First-principles data

With r2SCAN meta-GGA, we obtain for Co3Ni8(010) (C2/m) (outermost layer Co3Ni8, subsurface Co3Ni8) a work function φ of 4.8 eV.